DFT results

## (101)-oriented alpha-cristobalite SiO2 with 4.9 Q3 Si-OH surface sites per nm², band of the O-H stretch of hydrogen-bonded OH bonded to Al and Si (one mode per cell) at the reacting site after the step Al-O-H* + HfCl4 → Al-O-HfCl3* + HCl (earlier: AlMe3 monomer binds at O-H and loses Me as CH4, then H2O replaces the grafted group's Me with OH, releasing CH4 (twice)), lateral cell size 1.6 nm²
rev-vdW-DF2 results
remark: not checked against measurements; the product may have lower forms
IR intensity per cell with the field normal to the surface: 260 km/mol